Calculated properties

[EAM (force field)] Ta₂WMo₂ in I4mm, no. 107: elastic stiffness c44 = 108.5 GPa
[HSE06] ThHf₂O₆ in P3̄1m, no. 162, N incorporated on the O sublattice (N(O)), 5.56% N doping: theoretical width of the largest electronic gap close to E_F = 2.786 eV, theoretical ε(lowest unoccupied) − ε(highest occupied) = 2.718 eV, total spin magnetic moment of the cell = 1 Bohr magnetons, maximum local spin moment = 0.663 Bohr magnetons